First-principles data

Within r2SCAN+rVV10, K2NaAlP2 in Ibam is found to have a heat of formation of -0.7 eV atom⁻¹.
Sc3BePb in Pm-3m was studied in DFT-r2SCAN, where its heat of formation equals -0.1 eV atom⁻¹.
Within DFT-r2SCAN, CsAgI3 in I4/mmm is found to have a heat of formation of -0.9 eV atom⁻¹.
LiTlCl2 in Cmcm was studied in DFT-r2SCAN, where its heat of formation equals -1.6 eV atom⁻¹.
Within r2SCAN+U, Mn2Al2O7 in C2/m is found to have a heat of formation of -2.5 eV atom⁻¹.
Within DFT-r2SCAN, ordered Sr0.5Ca1.5Pb in Pn-3m is found to have a heat of formation of -0.7 eV atom⁻¹.
KMoF4 in P2_1/c was studied in r2SCAN+U, where its heat of formation equals -2.9 eV atom⁻¹.
Within DFT-PBE, CuMnF4 in C2/m is found to have a heat of formation of -2.0 eV atom⁻¹.
Within DFT-PBE, RbSbSe2 in C2/c is found to have a heat of formation of -0.7 eV atom⁻¹.
BaHgTl in P63/mmc was studied in DFT-r2SCAN, where its heat of formation equals -0.6 eV atom⁻¹.
TlAlSi2Te6 in P1 was studied in r2SCAN+rVV10, where its heat of formation equals -0.3 eV atom⁻¹.
Within DFT-r2SCAN, HfPt5 in F-43m is found to have a heat of formation of -0.6 eV atom⁻¹.